First-principles data

r2SCAN+D3(BJ)-ATM gives the Rb₄IrO₄(100) surface (I4/m) (16.3-Å-thick slab) (remark: not the ground state; doubtful: it includes the strain energy of another functional's geometry) a surface energy of 0.6 J/m².
DFT-r2SCAN gives the NbMo₃(110) surface (Fm3̄m) (6.7-Å-thick slab) a surface energy of 3.0 J/m².
r2SCAN+SOC predicts that the (100) surface of Zr2ZnAl (I4/mmm) (10.7 Å film) has a surface energy of 1.7 J/m².
vdW-DF3-opt1 gives the MgLaAu₂Zn₂(112̄0) surface (P3̄m1) (8.9-Å-thick slab) (remark: doubtful: it includes the strain energy of another functional's geometry) a surface energy of 1.1 J/m².
DFT-HSE06 predicts that the Ti₂MoGe₆(001) surface (C222) (13.4-Å-thick slab) (remark: doubtful: it includes the strain energy of another functional's geometry) has a surface energy of 1.7 J/m².
DFT-PBEsol gives the Fe₅Co₄(110) surface (I4/mmm) (5.9-Å-thick slab) a surface energy of 2.7 J/m².
BEEF-vdW predicts that the Ti₅In(101̄0) surface (P6̄2m) (17.5-Å-thick slab) (remark: doubtful: it includes the strain energy of another functional's geometry) has a surface energy of 2.1 J/m².
HISS+SOC predicts that the IrPtSi(110) surface (F4̄3m) (8.0-Å-thick slab) (remark: doubtful: it includes the strain energy of another functional's geometry) has a surface energy of 2.4 J/m².
PET-MAD-S 1.6 (machine-learned potential) predicts that the Zr₂TiAl₃(101̄0) surface (P6₃/mmc) (14.0-Å-thick slab) has a surface energy of 1.8 J/m².
DFT-HSE06 gives the Cu₂GeO₃(010) surface (Cc) (15.9-Å-thick slab) (remark: doubtful: the cells may differ in a second way, such as a distortion that only some of them made, so their differences needn't come from the stated change) a surface energy of 0.9 J/m².
r2SCAN+rVV10 gives the SrMgSn(100) surface (Pnma) (4.0-Å-thick slab) (remark: doubtful: it includes the strain energy of another functional's geometry) a surface energy of 0.9 J/m².
DFT-r2SCAN gives the hexagonal ZrO(101̄0) surface (7.6-Å-thick slab) a surface energy of 2.4 J/m².
DFT (LDA) gives the Sc₆NiGa₅(010) surface (Cmmm) (13.9-Å-thick slab) (remark: doubtful: it includes the strain energy of another functional's geometry) a surface energy of 1.4 J/m².
WC gives the NbMo(100) surface (P4/nmm) (6.8-Å-thick slab) (remark: doubtful: it includes the strain energy of another functional's geometry) a surface energy of 2.9 J/m².
DFT-HSE06 gives the (101) surface of K2OsO2Cl4 (I4/mmm) (16.3 Å film) a surface energy of 0.0 J/m².
DFT-r2SCAN predicts that the TiTaMoRh(110) surface (F4̄3m) (4.4-Å-thick slab) has a surface energy of 2.5 J/m².